initially clean Ru(0001) with 7.9 Cl atoms added per nm², recoil ejection of RuCl from the surface, kick along the outward normal to the group fragment of 1 Ru and 1 Cl as a whole with ligands that it shared with its neighbours, which has 9 Ru-Ru, 2 Ru-Cl and 2 Cl-Ru bonds to the surface and whose Ru lies 2.09 Å below the highest atom, 0.76 nm² cell at 0 K | r2SCAN | mean Bader charge ⟨q_Cl⟩ of its bonding partners before the recoil: -0.43 e | mean Bader charge ⟨q_Ru⟩ of its bonding partners before the recoil: 0.15 e